- Cd5HgO6 (space group C2/m): r²SCAN+D3(BJ) average distance from Hg to its 2 nearest neighbors 2.410 Å, average distance from Cd to its 2 nearest neighbors 2.332 Å